DFT results

r²SCAN+rVV10 gives CrGeTe3 in R-3 an exfoliation energy of 18.3 meV/Å² and an exfoliation energy without the dispersion term of 3.9 meV/Å².